Computed values

At the optB88-vdW//rev-vdW-DF2 level, splitting of CH₂CO* into co-products CH₂* and CO* on the (111) face of rhodium (remark: the same calculation in rev-vdW-DF2 missed its lab check) shows an activation barrier relative to the adsorbed reactant of 0.57 eV and a transition-state energy referenced to the vapour-phase reactant of -1.14 eV.

According to r2SCAN+rVV10//rev-vdW-DF2, the surface reaction HCHO_ads → CH₂_ads + O_ads on single-crystal Ru(101̄1) (remark: the same calculation in rev-vdW-DF2 missed its lab check) has an activation barrier relative to the adsorbed reactant of 0.70 eV and a transition-state energy referenced to the vapour-phase reactant of -1.54 eV.

According to r2SCAN+rVV10//rev-vdW-DF2, (CH₃)₃CN* dissociation to CH₃C(CH₂)(CH₃)N* + H* on Cl/Mo(110) with 7.1 Cl atoms/nm² (A = 1.12 nm²) (remark: the same calculation in rev-vdW-DF2 missed its lab check on clean surfaces' barriers; the layer rearranges into a higher form than its reference, and a lower one may exist) has an activation barrier relative to the adsorbed reactant of 1.04 eV, a reverse barrier height, E_b,rev, from products at infinite separation on the surface of 0.51 eV and a change in transition-state energy from the clean surface, with both energies relative to the gas of 1.34 eV.